Computed values

OH-terminated amorphous Al2O3 (7.2 OH nm⁻²), reaction [C6H13S]* + Mo(CO)6 → [C6H13S]Mo(CO)5* + CO at a full inhibitor layer of hexanethiol (bound by HexSH + OH* → C6H13S* + H2O; 4.5 per nm²), 1.11 nm² cell, gas at 10 Pa | transition-state theory on ωB97M-V//r2SCAN+rVV10 (remark: not checked against measurements; from a constrained structure, not a true saddle; one patch of a glass that a learned potential made; the slab has a lower form; with estimated vibrations) | activation energy for reaction out of the adsorbed state from the Arrhenius equation at 250 °C 3.11 eV | log k (base 10, k in s⁻¹) for the surface reaction from the adsorbed state at 250 °C -17.7 | log10(k_−1/s⁻¹) for the reverse step at 250 °C -2.9 | log10 of the reactive sticking probability at 250 °C -30.7